According to DFT (r2SCAN), LaTcSiH (P4/nmm) has a ρ_calc of 6.38 g cm⁻³, a cohesive energy of the solid of 4.97 eV per atom and a density of states at the Fermi level of 0.393 per eV per atom.
At the r2SCAN+rVV10 level, ZrTi2Pt (#131) shows a ρ_calc of 9.21 g cm⁻³, a cohesive energy of the solid of 6.09 eV per atom and a density of states at the Fermi level of 0.868 per eV per atom.
According to DFT (r2SCAN), RbZn2ScS4 (P-3m1) has a ρ_calc of 3.67 g cm⁻³, an energy above the lowest-energy combination of other phases of 44 meV atom⁻¹ and a cohesive energy of the solid of 3.90 eV per atom.
According to r2SCAN+rVV10, Na2PdSb2 (#63) has a ρ_calc of 5.03 g cm⁻³, an energy above the lowest-energy combination of other phases of 40 meV atom⁻¹ and a cohesive energy of the solid of 2.91 eV per atom.
At the DFT (r2SCAN) level, HgZnF3 (#162) shows a ρ_calc of 5.88 g cm⁻³, an energy above the lowest-energy combination of other phases of 43 meV atom⁻¹ and a cohesive energy of the solid of 2.97 eV per atom.
According to DFT (r2SCAN), ZnCN2 (zinc cyanamide) (#152) has a ρ_calc of 3.32 g cm⁻³, an energy above the lowest-energy combination of other phases of 36 meV atom⁻¹ and a cohesive energy of the solid of 4.78 eV per atom.
According to r2SCAN+rVV10, Ra2Cd6As5 (#166) has a ρ_calc of 6.98 g cm⁻³, an energy above the lowest-energy combination of other phases of 44 meV atom⁻¹, a cohesive energy of the solid of 2.60 eV per atom and a density of states at the Fermi level of 0.14 per eV per atom.
At the DFT (r2SCAN) level, Ni3Sb (P63/mmc) shows a ρ_calc of 9.84 g cm⁻³, a cohesive energy of the solid of 4.21 eV per atom and a density of states at the Fermi level of 0.805 per eV per atom.